{"compound": "the gas-phase dissociative electron attachment e⁻ + TeMe(NHMe) → TeMe⁻ + NHMe", "method": "ωB97M-V//ωB97X-D3(BJ)", "remark": "not checked against measurements", "reaction threshold energy from thermochemistry at 0 K [eV]": 0.28}
{"compound": "process e⁻ + Ir(C2H4)(CO) → Ir(C2H4)⁻ + CO (DEA, gas phase)", "method": "PBE0-D3(BJ)//ωB97X-D3(BJ)", "remark": "not checked against measurements; a ground state's spin is unsure", "reaction threshold energy from thermochemistry at 0 K [eV]": 1.89}
{"compound": "the gas-phase ion-pair formation e⁻ + Co(MeCp)(CO) → Co(MeCp)⁻ + CO⁺ + e⁻", "method": "ωB97M-V//ωB97X-D3(BJ)", "remark": "not checked against measurements", "reaction threshold energy from thermochemistry at 0 K [eV]": 15.39}
{"compound": "the gas-phase dissociative ionization e⁻ + As(O)H2 → As(O)H + H⁺ + 2 e⁻", "method": "B2GP-PLYP-D3(BJ)//ωB97X-D3(BJ)", "remark": "not checked against measurements", "reaction threshold energy from thermochemistry at 0 K [eV]": 14.98}
{"compound": "dissociative attachment process e + SiH3(NH2) → H + SiH2(NH2)⁻ in the gas phase", "method": "ωB97M-V//ωB97X-D3(BJ)", "remark": "not checked against measurements", "reaction threshold energy from thermochemistry at 0 K [eV]": 2.83}
{"compound": "the gas-phase dissociative ionization e⁻ + BiCl3 → BiCl2 + Cl⁺ + 2 e⁻", "method": "B2GP-PLYP-D3(BJ)//ωB97X-D3(BJ)", "remark": "not checked against measurements", "reaction threshold energy from thermochemistry at 0 K [eV]": 15.93}
{"compound": "gas-phase ion-pair dissociation e⁻ + WF3Cl3 → WF3Cl2⁺ + Cl⁻ + e⁻", "method": "ωB97M-V//ωB97X-D3(BJ)", "remark": "not checked against measurements", "reaction threshold energy from thermochemistry at 0 K [eV]": 7.77}
{"compound": "gas-phase electron-impact dissociative ionization RuOCl + e⁻ → Cl⁺ + RuO + 2e⁻", "method": "ωB97M-V//ωB97X-D3(BJ)", "remark": "not checked against measurements; a ground state's spin is unsure", "reaction threshold energy from thermochemistry at 0 K [eV]": 16.64}